polar orthorhombic (Pca21) ZrO₂ with Dy on 6.25% of the cation sites and compensating vacancies on 1.56% of the O sites, stress-free, one quasi-random Zr30Dy2O63 cell, single domain, axis 1 the long one and 3 along the polarization as counted from fluorite
functional: PBEsol
remark: not checked against measurements
piezoelectric strain constant d33: -2.5 pm/V
piezoelectric strain constant d31: -1.2 pm/V
piezoelectric strain constant d32: -3.3 pm/V
piezoelectric strain constant d15: -2.5 pm/V
piezoelectric strain constant d24: 9.9 pm/V
d33,f (clamped film, along c): -4.01 pm/V

Na and Al co-doped wurtzite ZnO (4.17% and 4.17% of cation sites, respectively), stress-free, one quasi-random Zn44Na2Al2O48 cell, single domain
functional: r2SCAN
remark: the same calculation in r2SCAN+rVV10 missed its lab check
piezoelectric strain constant d33: 11.7 pm/V
piezoelectric strain constant d31: -5.7 pm/V
piezoelectric strain constant d15: -12.6 pm/V
d33,f (clamped film, along c): 5.83 pm/V